crystal	space group	system	theory	result
Mg2Hg3Zn2Te7	P1	Ga substituting for Zn (site 1 of 2), 1 in 4	r2SCAN+D3(BJ)-ATM	substitutional energy 1.04 eV
CaRh2B2	Fddd	(010) surface, 4.6 Å film	r2SCAN+SOC	work function Φ 4.21 eV
V₂Al₃	#12	-	PBEsol	mean density of states in a window of roughly ±0.4 eV centred on EF 0.495 states/eV per atom
CaSn₂O₅	#63	-	HSE06	a-axis lattice constant 3.932 Å; cell length b 10.76 Å; unit-cell edge length c 10.72 Å